DFT results

intermetallic V<sub>4</sub>W<sub>3</sub>Cr (P4/mmm) was studied in PBEsol (remark: without LO-TO splitting), where its ω<sub>max</sub>(Γ) equals 335 1/cm.
Within PET-OMat-S (machine-learned potential), intermetallic MgAgBi (P4/nmm) (remark: without LO-TO splitting) is found to have an ω<sub>max</sub>(Γ) of 172 1/cm.
Fe6Ge2P (P-62m) was studied in MACE-MPA-0 (machine-learned potential) (remark: without LO-TO splitting), where its ω<sub>max</sub>(Γ) equals 352 1/cm.
Within PBEsol, intermetallic V<sub>5</sub>Mo<sub>4</sub>Rh (P4/mmm) (remark: without LO-TO splitting) is found to have an ω<sub>max</sub>(Γ) of 310 1/cm.
barium lanthanum oxide (Ba<sub>3</sub>LaO<sub>4</sub>) (C2/m) was studied in PBEsol (remark: without LO-TO splitting), where its ω<sub>max</sub>(Γ) equals 363 1/cm.
BeTl2SiTe4 (I-42m) was studied in PET-OMat-S (machine-learned potential) (remark: without LO-TO splitting), where its ω<sub>max</sub>(Γ) equals 434 1/cm.
Cs3Au2Br (P4/mmm) was studied in PBEsol (remark: without LO-TO splitting), where its ω<sub>max</sub>(Γ) equals 90 1/cm.
lanthanum copper phosphide (LaCu<sub>2</sub>P<sub>2</sub>) (P4/nmm) was studied in PBEsol (remark: without LO-TO splitting), where its ω<sub>max</sub>(Γ) equals 336 1/cm.
intermetallic La<sub>6</sub>InSn<sub>2</sub> (P-62m) was studied in PET-OMat-S (machine-learned potential) (remark: without LO-TO splitting), where its ω<sub>max</sub>(Γ) equals 135 1/cm.
intermetallic Fe<sub>4</sub>Ir (I4/m) was studied in PET-OMat-S (machine-learned potential) (remark: without LO-TO splitting), where its ω<sub>max</sub>(Γ) equals 284 1/cm.
Within PET-OMat-S (machine-learned potential), barium manganese cobalt phosphide (BaMnCoP<sub>2</sub>) (I-4m2) (remark: without LO-TO splitting) is found to have an ω<sub>max</sub>(Γ) of 405 1/cm.
Within PBEsol, Mg4FeRh5 (P4/mmm) (remark: without LO-TO splitting) is found to have an ω<sub>max</sub>(Γ) of 326 1/cm.
Sc<sub>2</sub>SbTe (P6<sub>3</sub>/mmc) was studied in PET-OMat-S (machine-learned potential) (remark: without LO-TO splitting), where its ω<sub>max</sub>(Γ) equals 218 1/cm.
Within PET-OMat-S (machine-learned potential), intermetallic Ni<sub>2</sub>AuSn (I4/mmm) (remark: without LO-TO splitting) is found to have an ω<sub>max</sub>(Γ) of 211 1/cm.
Within rVV10, ordered GaTe<sub>0.25</sub>S<sub>0.75</sub> (Cm) (remark: without LO-TO splitting) is found to have an ω<sub>max</sub>(Γ) of 325 1/cm.
cesium sodium mercury telluride (CsNaHgTe<sub>2</sub>) (I-4m2) was studied in WC (remark: without LO-TO splitting), where its ω<sub>max</sub>(Γ) equals 205 1/cm.
Within PET-OMAD-S (machine-learned potential), intermetallic Ti<sub>3</sub>Ru (Immm) (remark: without LO-TO splitting) is found to have an ω<sub>max</sub>(Γ) of 283 1/cm.
Within PET-OMat-S (machine-learned potential), Zr4CN3 (P-3m1) (remark: without LO-TO splitting) is found to have an ω<sub>max</sub>(Γ) of 659 1/cm.
tantalum tungsten oxide (Ta<sub>2</sub>W<sub>2</sub>O<sub>11</sub>) (R-3m) was studied in PET-OMAD-S+D3(BJ) (machine-learned potential) (remark: without LO-TO splitting), where its ω<sub>max</sub>(Γ) equals 1055 1/cm.
Ti4MoIr5 (P4/mmm) was studied in PBEsol (remark: without LO-TO splitting), where its ω<sub>max</sub>(Γ) equals 307 1/cm.
Within PBEsol, TiPt3Si6 (P3m1) (remark: without LO-TO splitting) is found to have an ω<sub>max</sub>(Γ) of 370 1/cm.
Within PBEsol, Zr6MoRh (I4/mmm) (remark: without LO-TO splitting) is found to have an ω<sub>max</sub>(Γ) of 205 1/cm.
Within PET-MAD-S 1.6 (machine-learned potential), intermetallic ScPdCuSn (F-43m) (remark: without LO-TO splitting) is found to have an ω<sub>max</sub>(Γ) of 209 1/cm.
intermetallic Zr<sub>2</sub>TiZn<sub>3</sub> (P4/mmm) was studied in PBEsol (remark: without LO-TO splitting), where its ω<sub>max</sub>(Γ) equals 234 1/cm.
intermetallic Ba<sub>2</sub>SrAg (Pnma) was studied in MACE-MPA-0 (machine-learned potential) (remark: without LO-TO splitting), where its ω<sub>max</sub>(Γ) equals 90 1/cm.
V2TiMoO8 (Cmm2) was studied in PET-OMat-S (machine-learned potential) (remark: without LO-TO splitting), where its ω<sub>max</sub>(Γ) equals 794 1/cm.
Within PBEsol, MnFe2Ni2 (P4/mmm) (remark: doubtful: it relaxed to a cell whose proportions differ from the given one's by over 8%; without LO-TO splitting) is found to have an ω<sub>max</sub>(Γ) of 292 1/cm.
lanthanum uranium arsenide (LaUAs<sub>2</sub>) (P4/mmm) was studied in SevenNet-0 (machine-learned potential) (remark: without LO-TO splitting), where its ω<sub>max</sub>(Γ) equals 162 1/cm.
Within PBEsol, intermetallic La<sub>5</sub>Cu<sub>4</sub>Zn (P4/mmm) (remark: without LO-TO splitting) is found to have an ω<sub>max</sub>(Γ) of 126 1/cm.
hafnium niobium titanium carbide (Hf<sub>2</sub>Nb<sub>3</sub>TiC<sub>6</sub>) (C2/m) was studied in PBEsol (remark: without LO-TO splitting), where its ω<sub>max</sub>(Γ) equals 713 1/cm.
La2Au2Al (P4/mbm) was studied in SevenNet-l3i5 (machine-learned potential) (remark: doubtful: it relaxed to a cell whose proportions differ from the given one's by over 8%; without LO-TO splitting), where its ω<sub>max</sub>(Γ) equals 127 1/cm.
calcium lanthanum silver telluride (CaLaAgTe<sub>3</sub>) (P2<sub>1</sub>/m) was studied in SevenNet-l3i5+D3(BJ) (machine-learned potential) (remark: without LO-TO splitting), where its ω<sub>max</sub>(Γ) equals 184 1/cm.